PBE predicts that ordered In0.5Al0.5N (space group P3m1) (+0.8% biaxial strain parallel to (0001)) has a total energy per atom referenced to zero strain of 1.358 meV per atom and an average of the two in-plane principal stresses (tension taken as positive) of 2.374 GPa. PET-OMAD-S (machine-learned potential) predicts that zinc-blende BeS (space group F-43m) has a V/N of 14.2 Å^3/atom. LDA predicts that ScCu2Al intermetallic (space group Fm-3m) has a V/N of 13.9 Å^3/atom. PET-OMAD-S (machine-learned potential) gives hafnium germanide (Hf2Ge) (space group I4/mcm) (-2.4% biaxial strain parallel to (001)) a V/N of 18.3 Å^3/atom.